First-principles data

Task: estimate the rev-vdW-DF2 result for adsorbed TiI4 on clean CoSi2(111) with a Si–Co–Si triple layer as the outermost layer (adsorbed as the whole molecule, 0.91 per square nanometre) (remark: partly dissociated, with a bond stretched by over 18%; at best metastable, as a reacted form is lower in r2SCAN+rVV10).
Answer: min. d(Ti–Co), adsorbate Ti to surface Co 2.40 Å

Task: estimate the r2SCAN+rVV10 result for TiF$_{4}$ adsorbed on the clean Co(0001) surface (adsorbed without dissociation, 1.19/nm²).
Answer: min. d(Ti–Co), adsorbate Ti to surface Co 2.39 Å, min. d(F–Co), adsorbate F to surface Co 2.05 Å and largest change in Ti-F bond length on adsorption 0.169 Å